According to r²SCAN+rVV10, a free-standing (010) film of 6 cation layers cut from antipolar orthorhombic (Pbca) HfO2 (indexed on a 10.0 × 5.2 × 5.0 Å cell, with 5 H2O taken up on each face per 50 Å² cell) (remark: not checked against measurements) has an average Bader charge of surface H2O not bonded to any cation of -0.02 e.